DFT results

Q: What does DFT-PBE give for Pb substituting for Ga (site 3 of 3) in Ga5AlAs3Sb3 in R3 (1 in 10) (remark: doubtful: it includes the strain energy of another functional's geometry)?
A: The substitution energy is 1.43 eV.

Q: What does DFT-PBEsol give for the point defect Ba_K in cubic perovskite MgKH3 (1/8 substitution) (remark: doubtful)?
A: The substitution energy is -0.03 eV.

Q: What does MACE-MPA-0 (machine-learned potential) give for the point defect Ni_Al in SiAl2 in I4/mmm, #139 (1/18 substitution)?
A: The substitution energy is -0.99 eV.

Task: estimate the DFT-PBEsol result for the point defect Hg_Al in AlIn2N3 in P3m1, #156 (1/4 substitution).
Answer: substitution energy 5.32 eV

Q: What does PBEsol+D3(BJ) give for the point defect Sn_Al in AlGa2AsSb2 in Imm2, #44 (1/5 substitution) (remark: doubtful: it includes the strain energy of another functional's geometry)?
A: The substitution energy is 1.01 eV.

Q: What does PET-OMat-S (machine-learned potential) give for the point defect Sb_Si in Sn3SiGe4 in P-43m, #215 (1/4 substitution)?
A: The substitution energy is 0.08 eV.

Task: estimate the DFT-PBEsol result for Al substituting for Si (site 4 of 5) in SnSi5 in P-3m1 (1 in 30).
Answer: substitution energy 0.39 eV

Q: What does MACE-MPA-0 (machine-learned potential) give for the point defect La_Ba in body-centered cubic Ba (1/32 substitution)?
A: The substitution energy is 0.66 eV.

Q: What does WC give for the point defect Se_P in Al4PAs3 in R3m, #160 (1/4 substitution) (remark: doubtful: it includes the strain energy of another functional's geometry)?
A: The substitution energy is 0.50 eV.

Q: What does PW91 give for the point defect Sb_Se (site 2 of 2) in SnSSe in C2, #5 (1/8 substitution) (remark: doubtful: it includes the strain energy of another functional's geometry)?
A: The substitution energy is 1.58 eV.

Task: estimate the DFT-PBEsol result for the point defect N_C (site 6 of 6) in TiSiC2 in P3m1, #156 (1/18 substitution).
Answer: substitution energy -2.74 eV

Task: estimate the PET-MAD-S 1.6 (machine-learned potential) result for the point defect Te_Cl in zinc-blende CuCl (1/16 substitution).
Answer: substitution energy 1.27 eV